DFT results

ωB97X-D3(BJ) run on gaseous Mg(EtCp)(OH)⁺, doublet, cation of: (ethylcyclopentadienyl)(hydroxo)magnesium finished: Hirshfeld charge of the magnesium atom = 0.66 e, q_Hirshfeld(EtCp) = 0.69 e, OH group charge (Hirshfeld) = -0.35 e, Hirshfeld spin density on Mg = 0.04, Hirshfeld α−β spin population on the EtCp ligand = 0.95, OH ligand Hirshfeld spin population = 0.01
ωB97X-D3(BJ) run on gaseous MgCp(NHtBu)⁺, doublet, cation of: (tert-butylamido)(cyclopentadienyl)magnesium finished: Hirshfeld charge of the magnesium atom = 0.62 e, total Hirshfeld charge of the cyclopentadienyl group = -0.07 e, Hirshfeld fragment charge, NH-t-Bu = 0.45 e, Hirshfeld spin density on Mg = 0.03, Hirshfeld spin population on the Cp ligand = 0.01, Hirshfeld spin population of the NHtBu ligand = 0.96